At the r²SCAN level, HfInAgS3 [Cmcm] shows a splitting of the top two valence bands of 0.69 eV.

At the r²SCAN level, LiK2AsF6 [Fm-3m] shows a splitting of the top two valence bands of 2.61 eV.

According to r²SCAN, BaLaGa3O7 [Cmm2] has a splitting of the top two valence bands of 0.00 eV.

At the r2SCAN+rVV10 level, AlSbO3 [R-3] shows a splitting of the top two valence bands of 1.13 eV.